Crystal & Symmetry & Case & Method & Remark & Electron effective mass m* [m₀] \\
\hline
InGa3Se3S & P3m1 & -1% biaxial strain parallel to (0001) & LDA & - & 0.13 \\
TiOF2 & P4/mmm & at a pressure of 4.5 GPa & PBE & doubtful & 1.42 \\
Ga5PAs4 & Cm & - & PBEsol & - & 0.04 \\
AlTaO4 & Cmc2_1 & (001)-plane biaxial strain: +1.5%, cell clamped out of plane & PBEsol & doubtful & 2.05 \\
In2Ga4ScAlSe12 & P1 & +1.5% biaxial strain in the (010) plane & RPBE & - & 0.18 \\
Au3VSe3S & R3m & - & PBE & doubtful & 1.60 \\
SnGeO4 & F-43m & - & PBEsol+U & - & 0.28 \\
LiMg6InO8 & P4/mmm & - & PBE & - & 0.38 \\
Na2Pb2Cl3I3 & P-4m2 & - & LDA & - & 0.37 \\
GaS & P63mc & +3.38% shear strain between [1-100] and [11-20] & PBE+D3(BJ) & - & 0.46 \\
HfGe2SiO8 & P3 & -1.2% biaxial strain in the (0001) plane & PBE & - & 0.71 \\
HfTiN2O & Cm & +3.38% [100]/[010] shear strain & r2SCAN & doubtful: the cells may differ in a second way, such as a distortion that only some of them made, so their differences needn't come from the stated change & 2.21 \\
scheelite SrWO4 & - & at a pressure of 10 GPa & rVV10 & doubtful & 3.98 \\
In4AlN5 & R-3m & - & PBEsol & - & 0.11 \\
Zn3SeTe2 & P3m1 & -2% biaxial strain in the (0001) plane & r2SCAN & - & 0.14 \\
Ca2Mg2OF6 & Pmmn & +2% biaxial strain in the (001) plane & PW91 & - & 0.51 \\
rocksalt SrS & - & under uniaxial strain of +1% in the [001] direction & PBEsol+D3(BJ) & doubtful & 0.39 \\
Ga5AlN6 & R3 & -2.4% biaxial strain parallel to (0001) & r2SCAN+rVV10 & - & 0.22 \\
Hf3TeSSe4 & Cm & - & vdW-DF-cx & doubtful: the gap is so narrow that the bands may be inverted & 0.43 \\
Au2BiSbSe4 & Cc & on the lattice of Au2BiSbS4 & PBE+D4 & - & 0.55 \\
SnSi4C5 & I-4m2 & +3.6% [100]/[001] shear strain & PBE & - & 0.30 \\
YScAlN3 & Imm2 & +2.4% uniaxial strain along [001] & PBEsol & - & 0.29 \\
PbZnTe2 & P6_3mc & - & LDA & - & 0.20 \\
TaNb2SbO10 & Pm & - & r2SCAN & - & 0.69 \\